Computed values

[r²SCAN] B4Fe9Rh3 [#6]: d_NN(Fe–B) = 2.09 Å, d_NN(Rh–B) = 2.11 Å
[r²SCAN] Cu2SiZn [#160]: volume-normalised absorption cross-section of a small spherical particle in water over 400–700 nm = 12 μm²/μm³, volume-normalised absorption cross-section of a small spherical particle in water over 700–1350 nm = 2.9 μm²/μm³